Computed values

## tetragonal Ag₃AsS₄ (space group I4̄2m)
r2SCAN + spin-orbit coupling results
valence-band spin-splitting energy: 55 meV
energy separation of the spin-split conduction bands: 0.00 meV

## Ca4AlTi3Si4O19F (space group P-1)
r2SCAN + spin-orbit coupling results
valence-band spin-splitting energy: 0.00 meV
linear spin-splitting coefficient for holes: 0.00 eV Å
energy separation of the spin-split conduction bands: 0.00 meV
CB spin-splitting coefficient α: 0.00 eV Å

## CsGeP (space group P63mc)
r2SCAN + spin-orbit coupling results
valence-band spin-splitting energy: 24 meV
energy separation of the spin-split conduction bands: 0.00 meV

## rhombohedral BaCd₂As₂O₈ (space group R3̄)
r2SCAN + spin-orbit coupling results
valence-band spin-splitting energy: 0.00 meV
linear spin-splitting coefficient for holes: 0.00 eV Å
energy separation of the spin-split conduction bands: 0.00 meV
CB spin-splitting coefficient α: 0.00 eV Å

## monoclinic ZnCr₂O₇ (zinc chromium oxide) (space group P2₁)
r2SCAN + spin-orbit coupling results
valence-band spin-splitting energy: 0.00 meV
energy separation of the spin-split conduction bands: 3 meV

## orthorhombic BaSCl (space group Immm)
r2SCAN + spin-orbit coupling results
valence-band spin-splitting energy: 0.00 meV
linear spin-splitting coefficient for holes: 0.00 eV Å
energy separation of the spin-split conduction bands: 0.00 meV
CB spin-splitting coefficient α: 0.00 eV Å

## triclinic C₂₆H₃₈N₄O₈P₂ (space group P1̄)
r2SCAN + spin-orbit coupling results
valence-band spin-splitting energy: 0.00 meV
linear spin-splitting coefficient for holes: 0.00 eV Å
energy separation of the spin-split conduction bands: 0.00 meV
CB spin-splitting coefficient α: 0.00 eV Å

## monoclinic Li₃Pb₂PaSe₆ (lithium lead protactinium selenide) (space group C2/m)
r2SCAN + spin-orbit coupling results
valence-band spin-splitting energy: 0.00 meV
linear spin-splitting coefficient for holes: 0.00 eV Å
energy separation of the spin-split conduction bands: 0.00 meV
CB spin-splitting coefficient α: 0.00 eV Å

## rhombohedral PbMg₃Br₈ (lead magnesium bromide) (space group R3̄m)
r2SCAN + spin-orbit coupling results
valence-band spin-splitting energy: 0.00 meV
linear spin-splitting coefficient for holes: 0.00 eV Å
energy separation of the spin-split conduction bands: 0.00 meV
CB spin-splitting coefficient α: 0.00 eV Å

## hexagonal RbCdP (rubidium cadmium phosphide) (space group P6₃/mmc)
r2SCAN + spin-orbit coupling results
valence-band spin-splitting energy: 0.00 meV
linear spin-splitting coefficient for holes: 0.00 eV Å
energy separation of the spin-split conduction bands: 0.00 meV
CB spin-splitting coefficient α: 0.00 eV Å

## trigonal Sr₃ZrTi₂O₉ (strontium zirconium titanium oxide) (space group P3̄m1)
r2SCAN + spin-orbit coupling results
valence-band spin-splitting energy: 0.00 meV
linear spin-splitting coefficient for holes: 0.00 eV Å
energy separation of the spin-split conduction bands: 0.00 meV
CB spin-splitting coefficient α: 0.00 eV Å

## monoclinic SnSiTe₃ (space group C2/m)
r2SCAN + spin-orbit coupling results
valence-band spin-splitting energy: 0.00 meV
linear spin-splitting coefficient for holes: 0.00 eV Å
energy separation of the spin-split conduction bands: 0.00 meV
CB spin-splitting coefficient α: 0.00 eV Å